Calculated properties

compound & symmetry & method & formation energy [eV/atom] \\
\hline
HgCuPCl & P2$_{1}$/c & r²SCAN+rVV10 & -0.3 \\
manganese iron antimonide Mn$_{4}$Fe$_{3}$Sb$_{3}$ & Amm2 & r²SCAN+rVV10 & -0.1 \\
SrGePN$_{3}$ & C2/m & DFT-r2SCAN & -0.7 \\
TiCa$_{3}$OS$_{4}$ & P$\bar{1}$ & DFT-r2SCAN & -2.4 \\